DFT results

Calculations on SiSe2 (space group P63mc) with rVV10 yield a softest optical mode frequency at q = 0 (negative if unstable) of 24.82 1/cm.
With LDA, we obtain for GaAlAsSb (space group P3m1) an E_f of -0.25 eV per atom.
Calculations on Sc3Al2N5 (space group I4/mmm) with PET-OMAD-S (machine-learned potential) yield an E_f of -1.67 eV per atom.
Calculations on the Ba-Sr-Zn compound BaSr3Zn2 (space group P4mm) (uniaxial strain ∥ [001]: +2%) with HSE06 (remark: without LO-TO splitting) yield a highest optical phonon frequency at Γ of 107 1/cm.
With r2SCAN+D3(BJ), we obtain for tetradymite-type Sb2SeTe2 (P = 2 GPa) a softest optical mode frequency at q = 0 (negative if unstable) of 49.31 1/cm.
With PBEsol+DMFT, we obtain for molybdenum dinitride (MoN2) (space group P6_3/mmc) (P = 10 GPa) a maximum PM-phase persistent d-shell moment of 0.028 μB and a highest instantaneous on-site magnetic moment of the d electrons of 1.659 μB.
Calculations on Ag2Cd2I5Cl (space group Cm) with PBEsol yield an average distance d_avg from Cl to the 3 nearest atoms of 2.732 Å and an average distance d_avg from I to the 3 nearest atoms of 2.861 Å.
With r2SCAN+SOC, we obtain for the V-Mo-Cu-Al compound VMo3Cu4Al4 (space group I4mm) a V/N of 13.9 Å³/atom.